DFT results

[PBEsol] tetragonal AsIn2Sb (P-4m2, No. 115): volume = 31.4 Å³/atom
[WC] hexagonal scandium monoarsenide (ScAs) (P63/mmc, No. 194), initially NiAs-type (remark: doubtful: it includes the strain energy of another functional's geometry): energy relative to the rocksalt structure = 89.10 meV/atom
[r2SCAN] rhombohedral Ba3FeLaO6 (R-3c, No. 167): magnetic moment = 0.46 μB/atom
[BLYP] tetragonal Al4CuRh (I422, No. 97) (remark: doubtful: the k-mesh, or the interpolation on it, may be too coarse): density of states within about 0.2 eV of the Fermi level = 0.384 states/eV per atom
[PET-MAD-S 1.6+D3(BJ) (machine-learned potential)] tetragonal S5Se2Zn7 (I-4m2, No. 119) (remark: without LO-TO splitting): highest zone-center phonon = 340 cm-1
[PBE] α-gallia (R-3c, No. 167): elastic constant C33 = 323.5 GPa, elastic constant C44 = 70.91 GPa
[PBE] hexagonal Co5Ru3 (P-6m2, No. 187): density = 10.15 g/cm³, mean distance to the nearest neighbour = 2.525 Å, lattice constant a = 2.621 Å, lattice constant c = 16.44 Å, mean distance from the Ru site to its 12 nearest neighbours = 2.629 Å
[MACE-MPA-0 (machine-learned potential)] In5AlP6 (Cm): shear modulus (Hill average) = 31.31 GPa, Young's modulus (Hill average) = 82.19 GPa, Poisson's ratio (Hill average) = 0.313, Vickers hardness (empirical estimate) = 4.727 GPa, longitudinal speed of sound in a polycrystal = 5.195 km/s, transverse speed of sound in a polycrystal = 2.712 km/s